- LiY2CoC2 (P42/mnm): r²SCAN theoretical density 4.62 g/cm3, E_compound − E_competing phases 100 meV atom⁻¹, cohesive energy per atom 5.20 eV per atom, density of states at the Fermi energy 0.17 per eV per atom
- orthorhombic BiAl2O5 (Pnma, orthorhombic): r2SCAN+rVV10 theoretical density 6.68 g/cm3, E_compound − E_competing phases 50 meV atom⁻¹, cohesive energy per atom 5.53 eV per atom
- monoclinic NiIn3O6 (P21/c, monoclinic): r2SCAN+U theoretical density 7.25 g/cm3, E_compound − E_competing phases 96 meV atom⁻¹
- InSbTe2 (R-3m): r2SCAN+rVV10 theoretical density 6.49 g/cm3, E_compound − E_competing phases 86 meV atom⁻¹, cohesive energy per atom 2.79 eV per atom, density of states at the Fermi energy 0.05 per eV per atom